First-principles data

r²SCAN+rVV10 shifted to the HSE06 gap predicts that C14H14CdCl2N2O [P-1, triclinic] has an Abbe number of 5.5.

r²SCAN+rVV10 shifted to the HSE06 gap gives C16H8F2N2O2 [P21/c, monoclinic] a refractive index at a wavelength of 589 nm of 1.22.

r²SCAN gives Cu2MnGeTe2S2 [C2, monoclinic] a root-mean-square displacement of copper atoms along a at 298 K of 0.128 Å, a root mean square displacement (RMSD) of Cu along the crystallographic b axis at 298 K of 0.130 Å, a Cu c-axis RMS displacement at 298 K of 0.130 Å, a root-mean-square displacement of manganese atoms along a at 298 K of 0.130 Å, a root mean square displacement (RMSD) of Mn along the crystallographic b axis at 298 K of 0.118 Å and a Mn c-axis RMS displacement at 298 K of 0.113 Å.

r²SCAN gives Ba4AgIn2 [I4/mmm, tetragonal] a (ρλ)_max (worst transport axis) of 33.1 ×10⁻¹⁶ Ω m².

r²SCAN predicts that Zr5FeAu2 [Pbam, orthorhombic] has an energy difference E_non-AM − E_AM between the most stable non-altermagnetic and altermagnetic orders of 1.6 meV per magnetic atom.

HSE predicts that a carbon–vacancy defect pair (CN–VN) in hexagonal BN (remark: C_N–v_N(0) is lower with its parts further apart) has a pairing energy (positive if bound) for Fermi level in the middle of the gap of 1.55 eV and a pairing energy (positive if bound) for neutral pair from neutral constituents of 2.47 eV.

r²SCAN+rVV10 predicts that silicon(100) (Fd-3m)/thallium monoselenide (110) (I4/mcm) has a work of separation per unit area of 1.14 J/m2.

r²SCAN gives Dy3SbO3 [C2/m, monoclinic] an effective mass of the hole polaron of 0.50 m₀.